Calculations on In8Rh4Co2SrBa (P2/m, no. 10) with HSE yield a formation energy per atom of -0.30 eV/atom.
Calculations on ZrNb2Si2C5 (P3m1) (P3m1 order with 10% unlike pairs) with r²SCAN yield a formation energy per atom of -0.11 eV/atom.
With HSE, we obtain for CaAsP (Pna2_1, no. 33) a formation energy per atom of -0.68 eV/atom.
Calculations on RhW2Ta (Fm-3m, no. 225) with RPA@PBEsol (remark: doubtful: it includes the strain energy of another functional's geometry) yield a formation energy per atom of 0.18 eV/atom.
Calculations on VTi4N4 (I4/m, no. 87) with rVV10 (remark: doubtful: it includes the strain energy of another functional's geometry) yield a formation energy per atom of -1.56 eV/atom.
Calculations on Au3Cu3Co2 (P2/m, no. 10) with GGA-PBEsol yield a formation energy per atom of 0.14 eV/atom.
With BLYP, we obtain for CuAuLa2 (Pmc2_1, no. 26) (remark: doubtful: it includes the strain energy of another functional's geometry) a formation energy per atom of -0.55 eV/atom.
Calculations on Pt4LaSi (Cmmm, no. 65) with GGA-PBEsol yield a formation energy per atom of -0.91 eV/atom.
Calculations on Cd3HgSe4 (Pmm2) with HSE (remark: doubtful: it includes the strain energy of another functional's geometry) yield a formation energy per atom of -0.64 eV/atom.
Calculations on Sn3Al3Rh4Ir2 (Pmmm, no. 47) with AM05 (remark: doubtful: it includes the strain energy of another functional's geometry) yield a formation energy per atom of -0.60 eV/atom.
With r²SCAN, we obtain for Mg2SSe (Pmmn) a formation energy per atom of -1.56 eV/atom.
With MACE-MPA-0 (machine-learned potential), we obtain for AuHfB4 (P6/mmm, no. 191) a formation energy per atom of -0.16 eV/atom.
With r²SCAN+D3(BJ), we obtain for AlBiH6 (Fm-3m, no. 225) (remark: doubtful: it includes the strain energy of another functional's geometry) a formation energy per atom of 0.31 eV/atom.
With r²SCAN, we obtain for SrMgNiPdSi2 (P21/m) a formation energy per atom of -0.60 eV/atom.
With mBEEF, we obtain for Ti2NiCo6Si2 (P3m1, no. 156) (remark: doubtful: it includes the strain energy of another functional's geometry) a formation energy per atom of -0.26 eV/atom.
With GGA-PBEsol, we obtain for CrCu2Na2Te4 (C2/m, no. 12) a formation energy per atom of -0.36 eV/atom.
Calculations on AgCSe3 (R-3c, no. 167) with r²SCAN yield a formation energy per atom of 0.37 eV/atom.
Calculations on InLaSe2 (R3m, no. 160) with GGA-PBEsol yield a formation energy per atom of -1.28 eV/atom.
Calculations on chalcopyrite CdGeAs2 with WC yield a formation energy per atom of -0.05 eV/atom. When it is measured, the formation enthalpy is -64.8 kJ/mol.
With GGA-PBEsol, we obtain for TiZrAg2Y2S8 (C2/m, no. 12) a formation energy per atom of -1.41 eV/atom.
With PET-OMat-S+D3(BJ) (machine-learned potential), we obtain for GaAg2AsSe4 (I-4, no. 82) a formation energy per atom of -0.14 eV/atom.
With SCAN, we obtain for Zn2SnCdO4 (P2/m, no. 10) (remark: doubtful: it includes the strain energy of another functional's geometry) a formation energy per atom of -1.18 eV/atom.
With r²SCAN, we obtain for Cu8Si (I4/mmm, no. 139) a formation energy per atom of -0.03 eV/atom.
With LAK, we obtain for MgNi5As (P4/mmm, no. 123) (remark: doubtful: it includes the strain energy of another functional's geometry) a formation energy per atom of -0.07 eV/atom.
With GGA-PBEsol, we obtain for Ag7Co (I4/mmm, no. 139) a formation energy per atom of 0.19 eV/atom.
With r²SCAN, we obtain for ZnY2Sb4 (P-4m2, no. 115) a formation energy per atom of -0.79 eV/atom.
Calculations on NiPdCo4 (P-6m2, no. 187) with r²SCAN+rVV10 (remark: doubtful: it includes the strain energy of another functional's geometry) yield a formation energy per atom of 0.03 eV/atom.
Calculations on FeIrScB2 (I-4m2, no. 119) with r²SCAN+rVV10 yield a formation energy per atom of -0.61 eV/atom.
Calculations on NiGeO3 (R32, no. 155) (R32 ordering, 88% unlike pairs) with r²SCAN+rVV10 (remark: not the ground state; doubtful: it includes the strain energy of another functional's geometry) yield a formation energy per atom of -1.57 eV/atom.
Calculations on Ca2ZnCuO4 (Cmmm) with r²SCAN yield a formation energy per atom of -2.15 eV/atom.
With GGA-PBEsol, we obtain for Ga2LaSi2 (P-3m1, no. 164) a formation energy per atom of -0.38 eV/atom.
With HSE, we obtain for Hf2NbTl (Cmcm) a formation energy per atom of 0.00 eV/atom.